Computed values

## Tl-doped InP (F-43m, 6.1×10²⁰ cm⁻³, 3.12% of In sites substituted), periodically arranged neutral impurities, cell dimensions from r2SCAN+rVV10 for the undoped crystal, no spin-orbit interaction
LAK on r²SCAN geometries results
remark: not checked against measurements
calculated band gap of the pristine host: 1.599 eV
calculated Eg between filled and empty bands (doped supercell, sampled k-points): 1.515 eV

## interstitial In atom in amorphous hydrogenated silicon carbonitride, a-SiCN:H, containing 21 at.% H, net charge +1, mean of per-cell minimum-energy sites
r2SCAN meta-GGA results
remark: the glass is a bond-switching model; the guest binds to a flaw of the glass in some cells
net atomic charge of In from Bader analysis: 0.76 e
total magnetic moment: 0.0 μB

## sapphire (Al2O3), Si_Al–C_Al center, charge 0, atom: Al with 6 O at 1.86 to 2.19 Å and 1 C at 2.10 Å, 2.1 Å from the defect
r²SCAN ΔSCF results
remark: such values missed their lab check, which had only other elements
Al 2p core-electron binding energy shift (ΔCEBE) relative to the pristine lattice: -0.15 eV
initial-state contribution to the Al 2p core-level shift relative to the perfect crystal: 0.01 eV
screening contribution to the Al 2p binding-energy shift with respect to the pristine crystal: -0.16 eV

## reaction Al(N(CH3)2)2(Cp)* → Al(N(CH3)2)2* + (Cp)* on Al/Cu-terminated η2-CuAl(001) (axes b < c < a)
harmonic transition-state theory on RPBE//rev-vdW-DF2 results
remark: an adsorbate's ring lies on the surface, and has nearly left its metal; the barrier may be too low, as DFT didn't follow the whole path
log10(kf/s⁻¹) at 200 °C: 9.4
log10(kf/s⁻¹) at 300 °C: 10.3
log10(kf/s⁻¹) at 400 °C: 11.0

## a-HfO2/a-In2O3 stack, O vacancy with 2 La in place of 2 Hf beside it (charge 0; 1.6 Å into the amorphous HfO2 from the interface; nearest its centre are La at 1.7 Å, La at 1.7 Å and O at 2.0 Å) in a stack
PBEsol on HSE06 geometries results
remark: atoms' shifts narrowly missed their lab check; one small model of the interface; includes a wider rearrangement of the stack
defect-induced O 1s core-level binding energy shift (initial-state approximation, single atom at 3.8 Å from the defect centre, higher-valued of 2 groups there): -0.13 eV
initial-state contribution to the defect-induced O 1s binding-energy shift of an atom 3.9 Å from the defect's center: -0.14 eV
initial-state contribution to the defect-induced In 3d binding-energy shift of an atom 3.9 Å from the defect's center: 0.38 eV
initial-state contribution to the defect-induced Hf 4f binding-energy shift of an atom 3.9 Å from the defect's center: 0.21 eV
initial-state contribution to the defect-induced O 1s binding-energy shift of an atom 4.1 Å from the defect's center: 0.08 eV
initial-state contribution to the defect-induced Hf 4f binding-energy shift of an atom 4.7 Å from the defect's center: -0.05 eV

## reactant complex of the gas-phase oxidative addition Ir(MeCp) + H2S → IrH(MeCp)(SH), S = 1
PBE0-D3(BJ)//ωB97X-D3(BJ) results
remark: not checked against measurements; strong spin-orbit coupling is left out
ΔH_298 with respect to the isolated reactants: -171.5 kJ/mol

## N-site O at the (10-12) twin boundary in TaN (WC structure type), one impurity atom per 0.69 nm²
DFT (PBEsol) results
remark: not checked against measurements
segregation energy at the most stable site, relative to a substitutional site in bulk TaN (negative = favorable segregation): -1.18 eV

## reaction AlH(CH3)2* → Al(CH3)2* + H* on Al-terminated RuAl(100) precovered with 1.9 tmm per nm², 1.07 nm² cell, tmm: trimethylenemethane
rev-vdW-DF2 results
remark: this method missed its lab check on clean surfaces' barriers
activation energy from the adsorbed reactant: 1.44 eV
reverse activation energy relative to the separately adsorbed products: 0.66 eV
saddle-point energy with respect to the gaseous reactant: -0.56 eV
ΔEa,app (covered − clean), with gas-phase reference states: 0.35 eV

## VSi2 in P6222, free-standing 1.9 nm thick (0001) film, 9 atomic layers
r2SCAN meta-GGA results
remark: magnetic here, unlike the bulk, perhaps spuriously
maximum atomic magnetic moment: 1.40 μB
minimum local magnetic moment (negative if antiparallel to the largest): -0.02 μB
summed site magnetic moments Σm_i per 27-atom cell: 4.10 μB

## α-cristobalite SiO2(101) with 4.9 single silanols per nm², etch step H(g) → H (on the site's own Si), with the surface's Si-C parted (the first reaction of H• near the Si-O back bond of (*CH2)2(*O)SiF; CH2 in place of two of the site's O neighbours), 1.63 nm² cell
HSE06-D3(BJ)//r²SCAN+rVV10 with a CCSD(T) cluster correction results
remark: not checked against measurements
binding energy of the reactant to the surface (negative if bound): -0.07 eV
relative energy of the product (separated reactants = 0): 0.16 eV

## PtAl2 in Fm-3m, Li_Al
RPBE on r²SCAN geometries results
remark: not checked against measurements
defect formation energy of dissolved Li, chemical potentials fixed by bulk Li and bulk Al: 0.72 eV

## IrSi in Pnma, vacancy-mediated Pd diffusion, Ir sublattice, paired with V_Ir, lattice parameters b < a < c
r2SCAN meta-GGA results
QTAIM (Bader) net atomic charge of Pd at the saddle point: -0.58 e
local magnetic moment on Pd in the transition state: 0 μB
relaxation volume at the saddle point: -1.7 Å3
minimum Pd-Si distance at the transition state: 2.45 Å
minimum Pd-Ir distance at the transition state: 2.77 Å

## In-Zn-O in the amorphous phase (In:Zn at. ratio 2:1), O atom (of a hydroxyl; neighbours In at 2.21 Å (which has 6 O), In at 2.30 Å (5 O), In at 2.37 Å (6 O); H at 0.970 Å; 0.97 Å from the defect) at interstitial H (charge +1; as a hydroxyl; nearest metals In at 2.6 Å, In at 2.6 Å, In at 2.9 Å, In at 3.4 Å and In at 3.5 Å), broadening of 1 eV, energy axis shifted so the ZnO peak matches experiment
r²SCAN with a full core hole results
remark: such values missed their lab check; a learned potential made the glass
O K-edge XANES onset energy at σ = 0.25 Mb: 533.25 eV
normalized first moment of the O K-edge XAS spectrum over 528–548 eV: 539.10 eV
photon energy of the 1st of 2 absorption maxima at the oxygen K edge: 535.2 eV
absorption peak position E_peak at the O K edge (peak 2 of 2): 540.2 eV

## Ge(110) terminated with one H per outermost Ge atom, etch step (*Ge)(*GeH)2GeI + I(g) → (*GeH)2GeI2 + *Ge• (I• breaking the Ge-Ge back bond), A = 1.36 nm² per surface cell
r²SCAN+rVV10 results
germanium-iodine distance in the transition-state geometry, for the bond that forms: 3.02 Å
Ge···Ge separation in the transition state, a bond that is broken: 2.75 Å
lower bound on the imaginary-mode wavenumber of the transition state: 76 cm-1

## HfSiO4 in I41/amd, Si on Hf's site, net spin 2 μB at charge +2 and 1 μB at charge +1
HISS results
remark: the same atoms are lower as another defect; such barriers missed their lab check, and real ones can be far lower
classical hole trapping barrier from configuration-coordinate potential energy curves, defect charge +1 before capture: 0.03 eV
Marcus activation energy for hole capture by the defect in charge state +1: 0.04 eV

## wurtzite AlN in P63mc, Ga_Al–Ca_Al center, charge 0, spin 1/2, about C1 symmetry, nucleus: Ca with 5 N at 2.18 to 2.92 Å, part of the defect, 2.22 Å from the atom with the most spin
r²SCAN on HSE06 geometries results
quadrupole coupling constant e²qQ/h of ⁴³Ca: -3.73 MHz
atomic spin population (Voronoi partitioning): 0.046 electrons

## amorphous In-Ga oxide (In:Ga = 1:2), In atom (bonded to 6 O; to 5 O without the defect; 3.48 Å from the defect) at an O vacancy (charge +2; the missing O was bonded to 2 In and 2 Ga; nearest metals In at 2.0 Å, Ga at 2.3 Å, Ga at 2.4 Å, In at 2.5 Å and In at 3.5 Å)
HSE06 on r²SCAN geometries results
remark: such values missed their lab check, which had only other elements; a learned potential made the glass; the sign means little, as η is near 1
¹¹⁵In nuclear quadrupole coupling constant (C_Q): -176 MHz

## aqueous [Sn(NH3)(OH)(H2O)2]⁺, distorted seesaw, singlet
B3LYP-D4/C-PCM with no outer waters results
length of the O–H bond to the most positive H atom: 0.972 Å
zero point energy EZP: 255.5 kJ/mol
tin coordination number (CN): 4

## SiH4* dissociation to SiH3* + H* on the Si-terminated (011) surface of MnP-type RhSi, axes ordered b < a < c, with a precoverage of 12.6 Si per nm², lateral cell area: 1.58 nm²
harmonic transition-state theory on RPBE//rev-vdW-DF2 results
remark: the search may have missed a lower arrangement of the layer; the reactant is unbound in this method, so this means little
log10(kf/s⁻¹) at 200 °C: 7.0
log10(kf/s⁻¹) at 300 °C: 7.8
log10(kf/s⁻¹) at 400 °C: 8.3

## 4H-SiC(0001) surface with every top Si atom bearing one H, once 12.2 H/nm² have been adsorbed, A = 0.98 nm² per surface cell
r²SCAN+rVV10 results
remark: a rebuilt layer, which a real surface needn't reach; on the hexagonally stacked one of this polytype's two terraces
N_broken (back bonds, per cell): 12

## *CH3CH2I → *C2H5 + *I on CH2CHCHCH2*-precovered Ru(0001), 2.0 CH2CHCHCH2* nm⁻², lateral cell area: 1.02 nm²
optB88-vdW//rev-vdW-DF2 results
remark: the same calculation in rev-vdW-DF2 missed its lab check on clean surfaces' barriers; the barrier may be too low, as DFT didn't follow the whole path
activation energy from the adsorbed reactant: 0.23 eV
reverse activation energy relative to the separately adsorbed products: 1.82 eV

## beta-Ga2O3 in C2/m, V_Ga–F_O center, Ga site: 4-fold O coordination, mean distance 1.84 Å, O site: 3-fold Ga coordination, mean distance 1.91 Å, net moment 1 μB (q = -1) and 0 μB (q = -2), metastable geometry for q = -1
r2SCAN meta-GGA results
remark: the host also self-traps holes; such energies were too low in their lab check
vertical photoionization energy for hole emission from charge state -1: 1.82 eV

## initially bare (100) surface of VN after replacing 3.0 N per nm² with 3 Cl each, A = 0.67 nm² per surface cell
RPBE//r²SCAN+rVV10 results
remark: a rebuilt layer, which a real surface needn't reach; its electronic state is in doubt
work function Φ: 4.94 eV
change in work function from the unmodified surface: 1.44 eV

## MoP in P-6m2, vacancy-mediated Cr diffusion, Mo-substitutional, in a pair with V_Mo, rich limits at Δμi = 0 or zero vacancy formation energy, whichever is reached first, without other compounds
optB86b-vdW on r²SCAN geometries results
remark: the same calculation in r2SCAN missed its lab check; diffusion in real samples may be far faster
activation energy of diffusion with equilibrium vacancies, Mo-rich: 6.14 eV
activation energy of diffusion with equilibrium vacancies, P-rich: 4.77 eV

## gaseous InCl2(NH3), name: amminedichloroindium
binary-encounter-Bethe (BEB) theory on G0W0 levels//ωB97X-D3(BJ) results
remark: not checked against measurements
σ_ion (total, electron impact, 70 eV): 14.9 Å²
σ_ion (total, electron impact, 100 eV): 14.4 Å²
σ_ion (total, electron impact, 200 eV): 11.4 Å²
σ_ion (total, electron impact, 500 eV): 6.75 Å²
σ_ion (total, electron impact, 1000 eV): 4.12 Å²

## In-Ga-O in the amorphous phase (In:Ga at. ratio 1:5), In atom (bonded to 6 O and 1 H; to 6 O without the defect; 1.94 Å from the defect) at interstitial H (charge -1; as H on metal; nearest metals Ga at 1.9 Å, In at 1.9 Å, Ga at 3.0 Å, Ga at 3.2 Å and Ga at 3.5 Å)
r2SCAN meta-GGA results
remark: such values missed their lab check, which had only other elements; a learned potential made the glass; usually not the lowest form at this charge; the sign means little, as η is near 1
¹¹⁵In nuclear quadrupole coupling constant (C_Q): -170 MHz
quadrupole asymmetry parameter η: 0.95

## clean GaAs(110) surface, reaction CBr4(g) → CBr3* + Br* (dissociative adsorption; CBr3 goes to the As atom and Br to the Ga atom) at two top atoms that face each other across a trough (bare Ga and bare As), lateral cell area of 1.35 nm²
transition-state theory on r²SCAN+rVV10 results
remark: this method missed its lab check on barriers; a spin crossing wasn't calculated
log10(rate/s⁻¹) per free site from the gas at 1 Torr, 400 °C: 3.8
log10(rate/s⁻¹) per free site from the gas at 1 Torr, 550 °C: 3.5
log10(rate/s⁻¹) per free site from the gas at 1 Torr, 700 °C: 3.4
log10 k (s⁻¹) for barrier crossing from the adsorbed state, 400 °C: 11.0
log10 k (s⁻¹) for barrier crossing from the adsorbed state, 550 °C: 11.4
log10 k (s⁻¹) for barrier crossing from the adsorbed state, 700 °C: 11.7

## the gas-phase dissociative ionization e⁻ + Hf(allyl)(NMe2)3 → Hf(allyl)(NMe2)2 + NMe2⁺ (rearranged) + 2 e⁻
PBE0-D3(BJ)//ωB97X-D3(BJ) results
remark: not checked against measurements
thermochemical threshold at 0 K: 9.23 eV

## TS2 of H2O2-mediated oxidation of the Ga-As bond in the Ga(OH)2(H2O)-AsH2 cluster (GaAs model) in aqueous solution, 6 further explicit waters, etchant at 1 mol/L, multistep oxidation; at this point: As-O forms, Ga-As breaks, O-O breaks and H transfer
ωB97M-V/SMD//B3LYP-D4 results
remark: probably too high, as this functional overestimates saddles with a long O-O bond
Wiberg bond index of the Ga–As bond to the leaving group: 0.65
IAO partial charge of the central Ga: 1.13 e
intrinsic atomic orbital (IAO) charge of the departing arsenic: -0.11 e

## Ga-Zn-O in the amorphous phase (Ga:Zn at. ratio 1:1), 36 Ga atoms, quenched structure 6, no defects
HSE06 on r²SCAN geometries results
remark: such values missed their lab check; a learned potential made the glass
mean absolute C_Q(⁷¹Ga) (all sites): 15.7 MHz
mean gallium-71 quadrupolar coupling magnitude C_Q for the 32 atoms with 4 oxygen nearest neighbours: 15.9 MHz
mean gallium-71 quadrupolar coupling magnitude C_Q for the 4 atoms with 5 oxygen nearest neighbours: 14.0 MHz

## reaction Al(CH3)2(Cp)* → Al(CH3)2* + (Cp)* on Al/Cu-terminated θ-CuAl2(101)
harmonic transition-state theory on rev-vdW-DF2 results
remark: this method missed its lab check on barriers
log10(kf/s⁻¹) at 200 °C: 9.3
log10(kf/s⁻¹) at 300 °C: 10.0
log10(kf/s⁻¹) at 400 °C: 10.5
log10 of the reverse rate constant in s⁻¹ at 300 °C, per site at unit coverages: 8.2
log₁₀ of the surface reaction probability per collision from the gas phase at 300 °C: 0.0

## InGaZnO4 with an amorphous structure, O atom (neighbours Zn at 1.95 Å (which has 4 O), Zn at 1.98 Å (3 O), In at 2.08 Å (5 O), Zn at 2.23 Å (5 O); 2.74 Å from the defect) at an O vacancy with one H 4.2 Å away (charge -1; as H on metal; the missing O was bonded to 2 In, 1 Ga and 1 Zn; the metals nearest to the vacant site are In at 1.6 Å, In at 2.0 Å, Zn at 2.2 Å, Ga at 3.3 Å and Ga at 3.4 Å)
r2SCAN meta-GGA results
remark: such values missed their lab check; a learned potential made the glass; metals trap two of the electrons, and in HSE06 such forms are almost never as stable as charge +1
¹⁷O C_Q: 2.24 MHz
quadrupole asymmetry parameter η: 0.65